DFT results

Task: estimate the r²SCAN result for orthorhombic InP$_4$N$_7$ (Pmn2$_1$, orthorhombic).
Answer: mean vibrational wavenumber of the In sublattice 68 1/cm, mean vibrational wavenumber of the P sublattice 573 1/cm and mean vibrational wavenumber of the N sublattice 655 1/cm

Q: What does r²SCAN give for rhombohedral MoW$_7$ (R$\bar{3}$m, rhombohedral)?
A: The mean vibrational wavenumber of the W sublattice is 161 1/cm and the mean vibrational wavenumber of the Mo sublattice is 217 1/cm.

Task: estimate the r2SCAN+rVV10 result for rhombohedral PtP$_2$S$_6$ (R3, rhombohedral).
Answer: mean vibrational wavenumber of the Pt sublattice 135 1/cm, mean vibrational wavenumber of the P sublattice 412 1/cm and mean vibrational wavenumber of the S sublattice 264 1/cm

Task: estimate the r2SCAN+U result for triclinic CrMn$_2$CuO$_6$ (P1, triclinic).
Answer: average phonon frequency 379 1/cm, Debye temperature Θ$_D$ based on the mean phonon frequency ⟨ω⟩ 727 K, largest phonon band gap 15 1/cm, E$_{ZPE}$ 70.5 meV/atom and c$_V$(298 K) 0.581 J/(g K)

Q: What does r2SCAN+U give for BaLa2Cr2O7 (I4/mmm)?
A: The mean vibrational wavenumber of the Ba sublattice is 119 1/cm, the mean vibrational wavenumber of the La sublattice is 139 1/cm, the mean vibrational wavenumber of the Cr sublattice is 316 1/cm and the mean vibrational wavenumber of the O sublattice is 388 1/cm.

Task: estimate the r2SCAN+U+rVV10 result for tetragonal VFr$_2$Cl$_6$ (I4/mmm, tetragonal).
Answer: mean vibrational wavenumber of the Fr sublattice 46 1/cm, mean vibrational wavenumber of the V sublattice 242 1/cm and mean vibrational wavenumber of the Cl sublattice 167 1/cm

Task: estimate the r²SCAN result for orthorhombic Ti$_2$Zn$_2$SrO$_7$ (Imm2, orthorhombic).
Answer: mean vibrational wavenumber of the Sr sublattice 139 1/cm, mean vibrational wavenumber of the Zn sublattice 172 1/cm, mean vibrational wavenumber of the Ti sublattice 350 1/cm and mean vibrational wavenumber of the O sublattice 424 1/cm

Q: What does r²SCAN give for SrBeF4 (P21/c)?
A: The mean vibrational wavenumber of the Sr sublattice is 131 1/cm, the mean vibrational wavenumber of the Be sublattice is 733 1/cm and the mean vibrational wavenumber of the F sublattice is 299 1/cm.